First-principles data

When In3ScF6 in I4/m is calculated with r2SCAN, the ∂Eg/∂p is -164 meV/GPa, the calculated hydrostatic deformation potential of the gap (dE_g/dlnV) is 6.30 eV, the calculated dE_g^dir/d ln V is 4.73 eV and the K is 38.4 GPa.
We ran r2SCAN on TiCrNaS4 in Cm and found that its average Bader volume of Na is 9.9 Å³, its average Bader volume of Cr is 9.5 Å³, its average Bader volume of Ti is 8.7 Å³ and its average Bader volume of S is 28.0 Å³.
When Zr2HfSc5 in Pbam is calculated with r2SCAN, the energy width ΔE of the hyperbolic window is 0.00 eV and the mean interband ε″ (800–2500 nm) is 44.
When RuMnRbAs2 in I-4m2 is calculated with r2SCAN, the density of states at the Fermi level is 0.52 per eV per atom.
We ran r2SCAN on LiBa3RuO6 in R-3c and found that its effective mass of electrons in the (001) plane is 10 m₀ and its electron effective mass along c is 13 m₀.
We ran r2SCAN on Nb3Ta6Te2S3 in P2_1/m and found that its DOS(EF) (with SOC) is 0.46 per eV per atom.
We ran r²SCAN+rVV10 on Eu3PbI8 in P3m1 and found that its formation energy is -1.57 eV per atom.
When HSCl7 in P-1 is calculated with r2SCAN, the r²SCAN energy gap without spin-orbit interaction is 2.47 eV.
We ran r2SCAN on GaZnV4C2 in P-6m2 and found that its shear modulus μ is 123 GPa, its elastic modulus is 300 GPa, its ν is 0.22, its density is 6.38 g/cm^3, its K is 179 GPa and its A^U is 0.06.
We ran r2SCAN on Y3GeS2 in Immm and found that its minimum Y–Ge interatomic distance is 2.82 Å and its minimum Y–S interatomic distance is 2.83 Å.
We ran r2SCAN on AgSrP3O9 in P-1 and found that its calculated dE_g^dir/d ln V is -0.19 eV and its K is 54.6 GPa.
When CsCm2F8 in C2/m is calculated with r2SCAN, the Cm-site μ_spin magnitude (incl. SO coupling) is 5.82 μB and the total spin moment (SOC included) is 12.63 μB per formula unit.